Calculations on the barium yttrium sulfide Ba₂YS₃ (C2/m, no. 12) with r2SCAN yield a minimum interatomic distance of 2.831 Å.